Simulation summary

r2SCAN+rVV10 run on Sr2BiI [R-3m] finished: highest ²⁰⁹Bi NQR frequency = 23.1 MHz
r2SCAN+rVV10 run on Ba2BiCl [R-3m] finished: highest ²⁰⁹Bi NQR frequency = 30.0 MHz